{"formula": "4H-SiC", "sg": "P6_3mc", "case": "chlorine–fluorine complex (Cl_C–F_i), 4H polytype, charge -1, spin 1/2, on the hexagonal site of C, about C1 symmetry, nucleus: Cl with 3 Si at 2.03 to 2.53 Å and 1 F at 2.20 Å, part of the defect, 2.53 Å from the atom with the most spin", "xc": "PBEsol on HSE06 geometries", "remark": "the sign means little, as η is near 1", "³⁵Cl NQCC [MHz]": 13.6}